PBEsol run on Li2 Pb1 Sb2 Sr1 [No. 164] finished: lowest optical phonon at the zone centre (negative if imaginary) = 52.43 cm⁻¹, onset of strong absorption (10 per μm) = 0.922 eV, reflectance at 589 nm = 59.95 %, refractive index at 589 nm = 4.221, extinction coefficient at 589 nm = 3.860, refractive index at 193 nm = 0.841
SOGGA run on C1 In1 Lu1 Ti2 [No. 123] finished: lowest optical phonon at the zone centre (negative if imaginary) = 103.7 cm⁻¹
HSE06 run on Au1 Cu4 Hf1 [No. 216] finished: lowest optical phonon at the zone centre (negative if imaginary) = 97.00 cm⁻¹
PBEsol run on Au1 Hf1 Ti2 [No. 123], lattice fixed to that of HfZr2Au finished: lowest optical phonon at the zone centre (negative if imaginary) = 46.70 cm⁻¹
PBEsol run on AgAlTe2 [I-42d], at 2 GPa finished: lowest optical phonon at the zone centre (negative if imaginary) = 26.29 cm⁻¹, mean lattice thermal conductivity at 300 K = 1.866 W/(m K), lattice thermal conductivity across the c axis at 300 K = 1.944 W/(m K), lattice thermal conductivity along the c axis at 300 K = 1.710 W/(m K), mean lattice thermal conductivity at 300 K with a single isotope of each element = 1.876 W/(m K)
PBEsol run on Cd1 F6 Ru1 [No. 148] finished: lowest optical phonon at the zone centre (negative if imaginary) = 105.1 cm⁻¹
PBEsol run on Al3GaN2As2 [Cmm2] finished: lowest optical phonon at the zone centre (negative if imaginary) = 100.7 cm⁻¹
r2SCAN run on Cu2CdGeTe4 [I-42m], -1.6% uniaxial strain along [001] finished: lowest optical phonon at the zone centre (negative if imaginary) = 43.12 cm⁻¹
PET-OMAD-S (machine-learned potential) run on Pb2 S1 Se1 [No. 12], biaxially strained by -1% in the (001) plane finished: lowest optical phonon at the zone centre (negative if imaginary) = 39.86 cm⁻¹
r2SCAN+D3(BJ) run on Cs2 O6 Os1 Sr1 [No. 225] finished: lowest optical phonon at the zone centre (negative if imaginary) = 88.63 cm⁻¹, mean electronic relative permittivity = 4.159, long-wavelength refractive index (mean over directions) = 2.039, birefringence (extraordinary less ordinary index) = 0.000
r2SCAN run on Hg3 Mg1 S4 [No. 156] finished: lowest optical phonon at the zone centre (negative if imaginary) = 20.51 cm⁻¹
PBEsol run on hexagonal FeGe, biaxially strained by +3% in the (10-10) plane finished: lowest optical phonon at the zone centre (negative if imaginary) = 123.3 cm⁻¹